Relaxed structures from a DFT study of these cases:
- (cyclopentadienyl)tris(dimethylamido)hafnium adsorbed on a full inhibitor layer of isopropanol (bound by iPrOH → C3H7O* + ½ H2; 3.4 per nm²) on bare Cu(111)
- the reaction HfCp(NMe2)3 → C11H22HfN3* + H* (by C-H scission; HfCp(NMe2)3 = (cyclopentadienyl)tris(dimethylamido)hafnium) at a full inhibitor layer of isopropanol (bound by iPrOH → C3H7O* + ½ H2; 3.4 per nm²) on bare Cu(111)
- the reaction [C3H7O]* + HfCp(NMe2)3 → NMe2* + [C3H7O]Hf(C5H5)(NMe2)2 (HfCp(NMe2)3 = (cyclopentadienyl)tris(dimethylamido)hafnium) at a full inhibitor layer of isopropanol (bound by iPrOH → C3H7O* + ½ H2; 3.4 per nm²) on bare Cu(111)
- the reaction HfCp(NMe2)3 → Hf(C5H5)(NMe2)2* + NMe2* (HfCp(NMe2)3 = (cyclopentadienyl)tris(dimethylamido)hafnium) at a full inhibitor layer of isopropanol (bound by iPrOH → C3H7O* + ½ H2; 3.4 per nm²) on bare Cu(111)
- (cyclopentadienyl)tris(dimethylamido)hafnium adsorbed on a full inhibitor layer of isopropanol (bound by iPrOH → C3H7O* + ½ H2; 3.4 per nm²), less one molecule per cell, on bare Cu(111)
- the reaction [C3H7O]* + HfCp(NMe2)3 → NMe2* + [C3H7O]Hf(C5H5)(NMe2)2 (HfCp(NMe2)3 = (cyclopentadienyl)tris(dimethylamido)hafnium) at a full inhibitor layer of isopropanol (bound by iPrOH → C3H7O* + ½ H2; 3.4 per nm²), less one molecule per cell, on bare Cu(111)
- the reaction HfCp(NMe2)3 → Hf(C5H5)(NMe2)2* + NMe2* (HfCp(NMe2)3 = (cyclopentadienyl)tris(dimethylamido)hafnium) at a full inhibitor layer of isopropanol (bound by iPrOH → C3H7O* + ½ H2; 3.4 per nm²), less one molecule per cell, on bare Cu(111)

They can include metastable forms and reference structures, such as a clean host or a free molecule. Learned potentials proposed many of the starting structures, and made any amorphous part.

A slab (C26Cu108H58HfN3O5), relaxed in r2SCAN+rVV10 with the first 54 atoms held:
201
Lattice="13.0813 0 0 -6.5407 11.3288 0 0 0 30" pbc="T T F"
Cu 2.907 0 6
Cu 7.267 0 6
Cu 11.628 0 6
Cu 0.727 1.259 6
Cu 5.087 1.259 6
Cu 9.448 1.259 6
Cu -1.454 2.518 6
Cu 2.907 2.518 6
Cu 7.267 2.518 6
Cu 0.727 3.776 6
Cu 5.087 3.776 6
Cu 9.448 3.776 6
Cu -1.454 5.035 6
Cu 2.907 5.035 6
Cu 7.267 5.035 6
Cu -3.634 6.294 6
Cu 0.727 6.294 6
Cu 5.087 6.294 6
Cu -1.454 7.553 6
Cu 2.907 7.553 6
Cu 7.267 7.553 6
Cu -3.634 8.811 6
Cu 0.727 8.811 6
Cu 5.087 8.811 6
Cu -5.814 10.07 6
Cu -1.453 10.07 6
Cu 2.907 10.07 6
Cu 1.454 0 8.056
Cu 5.814 0 8.056
Cu 10.174 0 8.056
Cu -0.727 1.259 8.056
Cu 3.634 1.259 8.056
Cu 7.994 1.259 8.056
Cu 1.454 2.518 8.056
Cu 5.814 2.518 8.056
Cu 10.174 2.518 8.056
Cu -0.727 3.776 8.056
Cu 3.634 3.776 8.056
Cu 7.994 3.776 8.056
Cu -2.907 5.035 8.056
Cu 1.454 5.035 8.056
Cu 5.814 5.035 8.056
Cu -0.727 6.294 8.056
Cu 3.634 6.294 8.056
Cu 7.994 6.294 8.056
Cu -2.907 7.553 8.056
Cu 1.454 7.553 8.056
Cu 5.814 7.553 8.056
Cu -5.087 8.811 8.056
Cu -0.727 8.811 8.056
Cu 3.634 8.811 8.056
Cu -2.907 10.07 8.056
Cu 1.454 10.07 8.056
Cu 5.814 10.07 8.056
Cu 8.706 0.002 10.135
Cu 2.176 1.249 10.072
Cu 6.528 1.233 10.099
Cu 10.9 1.241 10.126
Cu -0.014 2.524 10.142
Cu 4.363 2.485 10.107
Cu 8.72 2.504 10.091
Cu 2.172 3.772 10.103
Cu 6.539 3.786 10.101
Cu 10.891 3.756 10.09
Cu 0.005 5.02 10.099
Cu 4.332 5.02 10.099
Cu 8.711 5.023 10.142
Cu -2.215 6.283 10.101
Cu 2.168 6.265 10.103
Cu 6.539 6.285 10.091
Cu -0.001 7.521 10.099
Cu 8.707 7.534 10.091
Cu 4.364 7.56 10.108
Cu -2.178 8.813 10.094
Cu 2.17 8.795 10.069
Cu 6.534 8.799 10.142
Cu -4.388 10.058 10.108
Cu -0.013 10.062 10.091
Cu 4.361 10.06 10.093
Cu -2.172 11.314 10.1
Cu 6.528 11.314 10.093
Cu 2.887 0.001 12.098
Cu 11.615 0.003 12.122
Cu 0.758 1.258 12.103
Cu 2.909 2.484 12.106
Cu 7.231 2.513 12.069
Cu 5.062 3.757 12.125
Cu 9.425 3.789 12.123
Cu -1.464 5.048 12.07
Cu 5.051 6.268 12.09
Cu -1.461 7.543 12.117
Cu 2.891 7.552 12.1
Cu 7.246 7.564 12.129
Cu -3.626 8.812 12.091
Cu 0.729 8.777 12.092
Cu 2.872 10.024 12.095
Cu 9.402 1.181 12.18
Cu 5.043 1.304 12.192
Cu -1.39 2.509 12.186
Cu 0.713 3.723 12.191
Cu 2.966 5.017 12.186
Cu 7.192 4.959 12.191
Cu -3.568 6.306 12.204
Cu 0.682 6.344 12.172
Cu 5.023 8.729 12.199
Cu -1.495 9.986 12.156
Cu -5.74 10.075 12.201
Cu 0.764 11.295 12.176
O 10.151 2.508 13.502
O 1.449 5.065 13.506
O 7.957 6.275 13.512
O 5.791 10.055 13.511
O -0.761 11.275 13.482
H 8.043 3.524 14.72
H -0.601 1.054 14.764
H -2.699 4.818 14.803
H 5.825 7.226 14.793
H 8.127 8.564 14.827
H 3.667 11.027 14.777
H 3.629 0.496 14.93
C 10.023 2.693 14.914
C 1.447 5.172 14.932
C 7.825 6.432 14.927
H 1.957 7.266 14.887
H -2.689 10.063 14.885
C 5.671 10.254 14.924
C -0.853 11.182 14.907
H 0.897 0.157 15.036
H 8.078 1.78 15.002
H -1.247 3.839 15.046
H 5.897 5.469 14.988
H 3.348 6.176 15.038
H -0.306 9.104 14.982
H 3.751 9.28 15.033
H -3.477 7.637 15.122
H 1.07 10.216 15.093
H 1.276 3.035 15.185
H 2.939 3.647 15.215
H 0.409 5.368 15.237
C 12.919 0.21 15.309
H 6.049 0.809 15.31
C 8.552 2.728 15.276
C 10.782 3.94 15.324
C 6.355 6.413 15.302
C 4.205 10.235 15.311
C -2.301 10.996 15.306
H 10.485 1.825 15.402
H 8.32 5.574 15.4
C 2.314 6.343 15.355
C 8.538 7.699 15.359
H 6.175 9.41 15.416
C 0.034 10.057 15.404
C 1.911 3.857 15.529
H 8.408 2.897 16.346
H 12.844 0.401 16.382
H -2.364 4.107 16.402
H 2.293 6.471 16.44
H 6.221 6.526 16.381
H 8.425 7.856 16.435
H 4.079 10.387 16.386
H -2.383 10.959 16.394
H 5.417 2.607 16.47
H -0.008 9.994 16.495
H 1.873 3.896 16.621
H 2.433 1.568 17.095
H 7.202 0.989 17.253
H -1.456 8.209 17.39
H -4.568 10.295 17.422
C 5.182 2.731 17.54
H 4.141 3.042 17.618
H -3.067 8.839 17.723
H 5.809 3.56 17.905
C 2.274 1.075 18.041
C -2.137 8.529 18.195
C -4.496 11.023 18.216
C 6.842 1.19 18.271
N 5.427 1.525 18.296
H 7.451 2.012 18.679
H -2.345 7.637 18.808
H 0.432 8.896 18.798
H 7.052 0.302 18.874
N -1.564 9.595 18.989
Hf 4.301 0.186 19.349
C 2.278 1.684 19.318
H 2.448 2.731 19.526
C -0.316 9.129 19.572
C -4.633 10.771 19.604
H -4.808 9.808 20.059
H -0.472 8.205 20.151
H 0.108 9.875 20.246
C 2.044 0.676 20.286
H 6.053 2.325 20.886
N 5.113 0.482 21.193
H 1.997 0.821 21.355
C 5.815 1.639 21.7
H -2.291 10.011 21.853
H 6.757 1.351 22.193
C -1.762 10.882 22.253
H 5.219 2.187 22.447
H -0.86 10.509 22.761
H 4.139 0.013 23.022

A slab (C26Cu108H58HfN3O5), relaxed in r2SCAN+rVV10 with the first 54 atoms held:
201
Lattice="13.0813 0 0 -6.5407 11.3288 0 0 0 30" pbc="T T F"
Cu 2.907 0 6
Cu 7.267 0 6
Cu 11.628 0 6
Cu 0.727 1.259 6
Cu 5.087 1.259 6
Cu 9.448 1.259 6
Cu -1.454 2.518 6
Cu 2.907 2.518 6
Cu 7.267 2.518 6
Cu 0.727 3.776 6
Cu 5.087 3.776 6
Cu 9.448 3.776 6
Cu -1.454 5.035 6
Cu 2.907 5.035 6
Cu 7.267 5.035 6
Cu -3.634 6.294 6
Cu 0.727 6.294 6
Cu 5.087 6.294 6
Cu -1.454 7.553 6
Cu 2.907 7.553 6
Cu 7.267 7.553 6
Cu -3.634 8.811 6
Cu 0.727 8.811 6
Cu 5.087 8.811 6
Cu -5.814 10.07 6
Cu -1.453 10.07 6
Cu 2.907 10.07 6
Cu 1.454 0 8.056
Cu 5.814 0 8.056
Cu 10.174 0 8.056
Cu -0.727 1.259 8.056
Cu 3.634 1.259 8.056
Cu 7.994 1.259 8.056
Cu 1.454 2.518 8.056
Cu 5.814 2.518 8.056
Cu 10.174 2.518 8.056
Cu -0.727 3.776 8.056
Cu 3.634 3.776 8.056
Cu 7.994 3.776 8.056
Cu -2.907 5.035 8.056
Cu 1.454 5.035 8.056
Cu 5.814 5.035 8.056
Cu -0.727 6.294 8.056
Cu 3.634 6.294 8.056
Cu 7.994 6.294 8.056
Cu -2.907 7.553 8.056
Cu 1.454 7.553 8.056
Cu 5.814 7.553 8.056
Cu -5.087 8.811 8.056
Cu -0.727 8.811 8.056
Cu 3.634 8.811 8.056
Cu -2.907 10.07 8.056
Cu 1.454 10.07 8.056
Cu 5.814 10.07 8.056
Cu 8.705 0.004 10.135
Cu 2.177 1.249 10.068
Cu 6.529 1.234 10.095
Cu 10.9 1.241 10.125
Cu -0.014 2.526 10.139
Cu 4.365 2.485 10.102
Cu 8.722 2.505 10.089
Cu 2.173 3.773 10.1
Cu 6.541 3.788 10.098
Cu 10.891 3.757 10.088
Cu 0.006 5.022 10.096
Cu 4.331 5.02 10.096
Cu 8.713 5.024 10.141
Cu -2.214 6.285 10.098
Cu 2.169 6.266 10.101
Cu 6.54 6.285 10.089
Cu 0.001 7.521 10.098
Cu 8.707 7.535 10.089
Cu 4.364 7.561 10.105
Cu -2.175 8.816 10.093
Cu 2.17 8.796 10.066
Cu 6.535 8.799 10.14
Cu -4.388 10.059 10.105
Cu -0.012 10.063 10.092
Cu 4.361 10.061 10.091
Cu -2.171 11.314 10.099
Cu 6.528 11.314 10.09
Cu 2.888 0.001 12.094
Cu 11.615 0.003 12.122
Cu 0.759 1.258 12.098
Cu 2.911 2.485 12.1
Cu 7.233 2.514 12.065
Cu 5.064 3.759 12.119
Cu 9.426 3.79 12.122
Cu -1.462 5.05 12.065
Cu 5.052 6.269 12.086
Cu -1.458 7.545 12.114
Cu 2.892 7.553 12.096
Cu 7.247 7.565 12.128
Cu -3.623 8.814 12.087
Cu 0.729 8.778 12.092
Cu 2.871 10.025 12.093
Cu 9.404 1.184 12.179
Cu 5.043 1.306 12.183
Cu -1.388 2.509 12.182
Cu 0.714 3.724 12.186
Cu 2.967 5.017 12.185
Cu 7.194 4.961 12.189
Cu -3.566 6.307 12.2
Cu 0.684 6.344 12.174
Cu 5.024 8.73 12.196
Cu -1.493 9.989 12.166
Cu -5.739 10.075 12.199
Cu 0.764 11.298 12.179
O 10.158 2.511 13.498
O 1.452 5.057 13.505
O 7.962 6.278 13.507
O 5.793 10.054 13.508
O -0.762 11.294 13.484
H -0.574 1.037 14.788
H 8.058 3.495 14.757
H -2.699 4.818 14.809
H 5.84 7.215 14.818
H 3.685 11.03 14.8
H 3.616 0.525 14.91
C 10.051 2.688 14.913
C 1.451 5.151 14.932
C 7.841 6.42 14.925
H 2.006 7.233 14.903
H 8.138 8.554 14.852
H -2.67 10.096 14.937
C 5.683 10.237 14.924
C -0.854 11.249 14.912
H 0.92 0.124 15.032
H 8.122 1.75 15.028
H -1.231 3.854 15.01
H 5.917 5.455 14.987
H 3.373 6.113 15.047
H -0.261 9.187 15.036
H 3.756 9.278 15.027
H -3.46 7.624 15.107
H 1.088 10.332 15.143
H 1.235 3.016 15.16
H 2.91 3.593 15.208
H 0.417 5.367 15.238
C 12.945 0.183 15.317
H 6.032 0.896 15.282
C 8.586 2.703 15.3
C 10.804 3.942 15.314
C 6.375 6.395 15.311
C 4.219 10.225 15.318
C -2.299 11.053 15.318
H 10.532 1.824 15.389
H 8.34 5.557 15.385
C 2.342 6.3 15.365
C 8.56 7.682 15.364
H 6.183 9.384 15.403
C 0.051 10.155 15.444
C 1.884 3.821 15.518
H -0.198 0.359 16.394
H 8.459 2.864 16.373
H -2.317 4.101 16.395
H 6.249 6.492 16.393
H 8.465 7.821 16.444
H 4.1 10.359 16.397
H -2.381 11.062 16.408
H 2.323 6.421 16.451
H -0.005 10.112 16.535
H 5.234 2.652 16.608
H 1.841 3.849 16.61
H 2.334 1.49 17.223
H 7.103 1.129 17.311
H -1.328 8.207 17.377
H -4.492 10.178 17.392
C 5.011 2.739 17.684
H -2.966 8.746 17.741
H 3.957 2.996 17.787
C 2.204 0.932 18.138
H 5.602 3.588 18.062
C -2.015 8.476 18.194
C -4.476 10.861 18.229
C 6.754 1.264 18.344
N 5.326 1.528 18.403
H 7.329 2.096 18.781
H -2.168 7.564 18.795
H 0.541 8.971 18.776
H 7.017 0.36 18.899
N -1.489 9.558 19.001
Hf 4.276 0.098 19.415
C 2.163 1.463 19.448
C -0.211 9.149 19.562
C -4.602 10.518 19.598
H 2.264 2.505 19.718
H -4.713 9.519 19.995
H -0.311 8.207 20.126
H 0.179 9.905 20.245
C 1.992 0.386 20.353
H 5.944 2.27 20.991
N 5.082 0.385 21.265
H 1.93 0.464 21.428
C 5.746 1.555 21.791
H -2.23 9.861 21.895
H 6.706 1.291 22.263
C -1.733 10.746 22.306
H 5.141 2.062 22.56
H -0.806 10.403 22.791
H -2.378 11.16 23.098

A slab (C26Cu108H58HfN3O5), relaxed in r2SCAN+rVV10 with the first 54 atoms held:
201
Lattice="13.0813 0 0 -6.5407 11.3288 0 0 0 30" pbc="T T F"
Cu 2.907 0 6
Cu 7.267 0 6
Cu 11.628 0 6
Cu 0.727 1.259 6
Cu 5.087 1.259 6
Cu 9.448 1.259 6
Cu -1.454 2.518 6
Cu 2.907 2.518 6
Cu 7.267 2.518 6
Cu 0.727 3.776 6
Cu 5.087 3.776 6
Cu 9.448 3.776 6
Cu -1.454 5.035 6
Cu 2.907 5.035 6
Cu 7.267 5.035 6
Cu -3.634 6.294 6
Cu 0.727 6.294 6
Cu 5.087 6.294 6
Cu -1.454 7.553 6
Cu 2.907 7.553 6
Cu 7.267 7.553 6
Cu -3.634 8.811 6
Cu 0.727 8.811 6
Cu 5.087 8.811 6
Cu -5.814 10.07 6
Cu -1.453 10.07 6
Cu 2.907 10.07 6
Cu 1.454 0 8.056
Cu 5.814 0 8.056
Cu 10.174 0 8.056
Cu -0.727 1.259 8.056
Cu 3.634 1.259 8.056
Cu 7.994 1.259 8.056
Cu 1.454 2.518 8.056
Cu 5.814 2.518 8.056
Cu 10.174 2.518 8.056
Cu -0.727 3.776 8.056
Cu 3.634 3.776 8.056
Cu 7.994 3.776 8.056
Cu -2.907 5.035 8.056
Cu 1.454 5.035 8.056
Cu 5.814 5.035 8.056
Cu -0.727 6.294 8.056
Cu 3.634 6.294 8.056
Cu 7.994 6.294 8.056
Cu -2.907 7.553 8.056
Cu 1.454 7.553 8.056
Cu 5.814 7.553 8.056
Cu -5.087 8.811 8.056
Cu -0.727 8.811 8.056
Cu 3.634 8.811 8.056
Cu -2.907 10.07 8.056
Cu 1.454 10.07 8.056
Cu 5.814 10.07 8.056
Cu 8.705 0.006 10.132
Cu 2.182 1.245 10.07
Cu 6.515 1.231 10.116
Cu 10.888 1.241 10.13
Cu -0.017 2.526 10.126
Cu 4.358 2.502 10.071
Cu 8.721 2.509 10.092
Cu 2.186 3.752 10.126
Cu 6.546 3.788 10.102
Cu 10.886 3.756 10.084
Cu 0.009 5.021 10.089
Cu 4.338 5.02 10.102
Cu 8.711 5.023 10.146
Cu -2.213 6.288 10.092
Cu 2.175 6.263 10.096
Cu 6.545 6.285 10.093
Cu 0.016 7.534 10.114
Cu 8.71 7.541 10.086
Cu 4.368 7.559 10.103
Cu -2.181 8.815 10.078
Cu 2.156 8.796 10.093
Cu 6.536 8.801 10.136
Cu -4.381 10.083 10.127
Cu -0.009 10.055 10.108
Cu 4.357 10.058 10.089
Cu -2.174 11.304 10.108
Cu 6.527 11.314 10.084
Cu 11.609 0.004 12.11
Cu 0.746 1.254 12.067
Cu 7.222 2.5 12.087
Cu 5.085 3.765 12.116
Cu 9.422 3.785 12.128
Cu -1.461 5.045 12.051
Cu 5.06 6.273 12.089
Cu -1.474 7.53 12.069
Cu 2.909 7.546 12.093
Cu 7.255 7.569 12.116
Cu -3.621 8.823 12.085
Cu 2.887 10.045 12.089
Cu 7.244 0.01 12.183
Cu 9.386 1.188 12.205
Cu 5.066 1.272 12.182
Cu -1.397 2.514 12.166
Cu 2.933 2.468 12.152
Cu 0.718 3.712 12.171
Cu 2.974 5.004 12.177
Cu 7.208 4.968 12.209
Cu -3.574 6.306 12.194
Cu 0.701 6.322 12.153
Cu 5.031 8.742 12.194
Cu 0.767 8.779 12.175
Cu -1.496 10.042 12.167
Cu -5.729 10.081 12.185
Cu -3.621 11.327 12.191
H 3.637 1.215 13.165
O 10.187 2.532 13.537
O 1.446 5.029 13.526
O 7.961 6.328 13.547
O 5.836 10.09 13.521
O -0.151 9.824 13.64
H 6.089 1.785 14.395
H -1.423 7.602 14.455
H 12.381 1.174 14.555
H 0.308 7.393 14.723
H 6.004 7.751 14.722
H 8.113 3.458 14.826
H 5.585 3.898 14.84
H -2.8 4.917 14.766
H 5.704 6.026 14.793
H -4.651 8.606 14.815
H 3.7 10.958 14.834
H 0.874 0.452 14.877
C 10.138 2.771 14.936
H 2.803 3.255 14.912
H -1.243 4.088 14.869
C 1.559 5.012 14.941
H 3.574 5.746 14.947
C 7.78 6.559 14.94
C 5.774 10.383 14.913
H 2.365 7.018 14.993
C -0.367 9.414 14.976
H 1.083 2.916 15.121
C -0.58 7.916 15.082
C -0.181 0.429 15.166
C 5.48 1.474 15.244
H 8.276 1.735 15.195
C 6.312 6.827 15.216
H -3.366 7.468 15.235
H 3.972 9.245 15.174
H 5.219 0.428 15.333
C -2.267 4.094 15.254
H -1.294 9.898 15.329
H 10.688 1.964 15.438
C 8.695 2.724 15.394
C 1.886 3.602 15.402
H 0.583 5.303 15.36
C 2.606 6.022 15.372
C -4.418 7.707 15.397
H 6.39 9.643 15.443
C 4.338 10.254 15.382
H 8.086 5.643 15.471
H 1.714 9.353 15.461
H 0.981 10.934 15.714
C 0.816 9.859 15.819
H 2.914 0.103 15.944
C 5.466 3.722 15.918
H -0.783 7.613 16.115
H -0.276 0.705 16.22
N 5.096 2.326 16.154
H -2.24 4.279 16.333
H 4.684 4.38 16.293
H 6.108 6.91 16.289
H 6.405 3.965 16.421
H 8.607 2.941 16.464
H 2.027 3.568 16.486
H 2.686 6.072 16.464
H -4.571 7.924 16.458
H 4.246 10.451 16.454
H 0.68 9.615 16.878
C 2.981 0.115 17.024
H -1.733 10.227 17.424
H 1.252 1.374 17.608
H 6.961 0.688 17.687
C -2.559 10.812 17.804
C 2.102 0.78 17.905
Hf 4.343 1.916 18.144
H 3.986 5.541 18.32
H 1.679 4.747 18.623
C 7.156 1.044 18.702
H 8.126 1.562 18.675
H 5.329 4.465 18.729
N 3.412 3.567 18.859
C 4.297 4.722 18.984
C 2.559 0.569 19.229
N 6.102 1.93 19.16
H 1.387 3.089 19.162
C -2.82 11.088 19.169
C 2.068 3.933 19.252
H 7.268 0.164 19.353
H 4.296 5.108 20.013
H -2.235 10.747 20.009
H 2.108 0.959 20.13
H 2.043 4.288 20.292
C 6.37 2.432 20.489
H 7.295 3.026 20.511
H 5.552 3.066 20.836
H 6.493 1.614 21.215

A slab (C26Cu108H58HfN3O5), relaxed in r2SCAN+rVV10 with the first 54 atoms held:
201
Lattice="13.0813 0 0 -6.5407 11.3288 0 0 0 30" pbc="T T F"
Cu 2.907 0 6
Cu 7.267 0 6
Cu 11.628 0 6
Cu 0.727 1.259 6
Cu 5.087 1.259 6
Cu 9.448 1.259 6
Cu -1.454 2.518 6
Cu 2.907 2.518 6
Cu 7.267 2.518 6
Cu 0.727 3.776 6
Cu 5.087 3.776 6
Cu 9.448 3.776 6
Cu -1.454 5.035 6
Cu 2.907 5.035 6
Cu 7.267 5.035 6
Cu -3.634 6.294 6
Cu 0.727 6.294 6
Cu 5.087 6.294 6
Cu -1.454 7.553 6
Cu 2.907 7.553 6
Cu 7.267 7.553 6
Cu -3.634 8.811 6
Cu 0.727 8.811 6
Cu 5.087 8.811 6
Cu -5.814 10.07 6
Cu -1.453 10.07 6
Cu 2.907 10.07 6
Cu 1.454 0 8.056
Cu 5.814 0 8.056
Cu 10.174 0 8.056
Cu -0.727 1.259 8.056
Cu 3.634 1.259 8.056
Cu 7.994 1.259 8.056
Cu 1.454 2.518 8.056
Cu 5.814 2.518 8.056
Cu 10.174 2.518 8.056
Cu -0.727 3.776 8.056
Cu 3.634 3.776 8.056
Cu 7.994 3.776 8.056
Cu -2.907 5.035 8.056
Cu 1.454 5.035 8.056
Cu 5.814 5.035 8.056
Cu -0.727 6.294 8.056
Cu 3.634 6.294 8.056
Cu 7.994 6.294 8.056
Cu -2.907 7.553 8.056
Cu 1.454 7.553 8.056
Cu 5.814 7.553 8.056
Cu -5.087 8.811 8.056
Cu -0.727 8.811 8.056
Cu 3.634 8.811 8.056
Cu -2.907 10.07 8.056
Cu 1.454 10.07 8.056
Cu 5.814 10.07 8.056
Cu 4.352 2.506 10.048
Cu 8.721 0.004 10.105
Cu 6.521 1.249 10.08
Cu 10.891 1.238 10.133
Cu 2.18 1.256 10.075
Cu -0.022 2.521 10.132
Cu 8.721 2.505 10.094
Cu 2.18 3.762 10.114
Cu 6.534 3.782 10.12
Cu 10.887 3.757 10.085
Cu 0.005 5.022 10.092
Cu 4.341 5.011 10.11
Cu 8.715 5.019 10.135
Cu -2.2 6.304 10.131
Cu 2.171 6.268 10.095
Cu 6.548 6.283 10.091
Cu -0.001 7.531 10.139
Cu 8.711 7.537 10.089
Cu 4.368 7.559 10.101
Cu -2.174 8.8 10.09
Cu 2.152 8.793 10.098
Cu 6.533 8.8 10.144
Cu -0.01 10.043 10.091
Cu -4.391 10.066 10.101
Cu 4.36 10.055 10.089
Cu -2.174 11.314 10.112
Cu 6.526 11.312 10.087
Cu 7.242 0.012 12.093
Cu 11.613 0 12.113
Cu 0.759 1.249 12.087
Cu 2.929 2.463 12.135
Cu 7.241 2.487 12.092
Cu 9.424 3.781 12.126
Cu -1.462 5.029 12.065
Cu 5.064 6.268 12.086
Cu 2.909 7.549 12.097
Cu 7.246 7.566 12.124
Cu -3.641 8.83 12.065
Cu -1.485 10.125 12.148
Cu 2.875 10.051 12.089
Cu -3.646 11.32 12.119
Cu 9.382 1.174 12.198
Cu 5.083 1.265 12.161
Cu -1.406 2.5 12.182
Cu 0.709 3.696 12.168
Cu 5.073 3.744 12.171
Cu 2.969 5.029 12.168
Cu 7.199 4.956 12.197
Cu -3.59 6.29 12.186
Cu 0.714 6.3 12.155
Cu -1.489 7.505 12.188
Cu 5.025 8.731 12.201
Cu 0.794 8.808 12.185
Cu -5.748 10.081 12.201
H 4.339 2.525 13.112
O 10.137 2.507 13.537
O 1.466 4.978 13.518
O 7.958 6.306 13.537
O -0.731 8.837 13.526
O 5.778 10.062 13.541
H 4.246 0.243 14.396
H 12.298 1.107 14.639
H 8.033 3.504 14.824
H -2.739 4.841 14.783
H 8.027 8.65 14.79
H 0.258 10.922 14.759
H 3.576 10.964 14.757
C 10.041 2.714 14.941
C 1.541 4.947 14.938
C 7.861 6.507 14.941
H 2.454 6.901 14.897
H 5.824 7.214 14.851
C -0.757 9.027 14.93
C 5.625 10.312 14.931
H 0.758 0.35 15
H 5.743 1.633 14.978
H 1.049 2.852 15.044
H 2.778 3.188 14.988
H -1.255 3.911 15
H -3.511 7.818 14.996
H 8.126 1.759 15.095
H 5.983 5.47 15.078
H 3.593 5.579 15.138
H 3.768 9.232 15.055
H 1.318 9.552 15.091
H -1.736 9.47 15.185
C 12.775 0.337 15.254
C -2.301 3.987 15.311
H 0.559 5.25 15.324
H -1.366 6.983 15.261
C 8.524 7.824 15.312
C 0.345 9.991 15.329
C 4.159 10.22 15.314
C 3.779 0.257 15.381
H 10.531 1.866 15.44
C 8.582 2.718 15.356
C 1.826 3.531 15.404
H 8.409 5.691 15.434
C 2.594 5.94 15.401
C 6.404 6.438 15.364
H 0.367 7.287 15.449
H 6.174 9.528 15.477
C -0.626 7.694 15.638
H -3.592 10.916 15.56
H 4.937 2.964 15.803
C 5.312 1.944 15.932
H 12.646 0.6 16.309
N 4.212 1.05 16.327
H 8.481 2.88 16.435
H -2.339 4.175 16.389
H 6.296 6.571 16.446
H -4.607 7.997 16.392
H 0.313 10.222 16.396
H 4.017 10.389 16.386
H 1.869 3.47 16.496
H 2.54 6.105 16.482
H 6.085 1.944 16.701
H -0.756 7.805 16.72
H -5.11 10.654 16.945
H 3.615 4.624 17.646
C -4.736 10.799 17.946
H 4.921 3.516 18.077
H -3.04 9.358 18.06
H -0.719 10.578 18.318
Hf 3.658 1.147 18.441
C 4.011 3.997 18.452
C -3.651 10.109 18.543
H 7.288 0.198 18.553
H 0.452 1.043 18.729
H 1.369 4.293 18.731
C 1.275 0.365 18.896
N 3.034 3.008 18.9
C -0.217 11.262 19.01
N 5.513 1.109 19.259
H 4.315 4.652 19.28
C 1.88 3.661 19.473
H 1.164 2.932 19.848
H 7.099 2.363 19.867
C -3.515 10.578 19.873
H -0.006 10.706 19.936
C 2.034 0.239 20.086
C 6.132 1.984 20.23
H 2.173 4.315 20.306
H 5.49 2.838 20.445
H -2.776 10.254 20.59
H 1.89 0.802 20.997
H 6.326 1.458 21.177
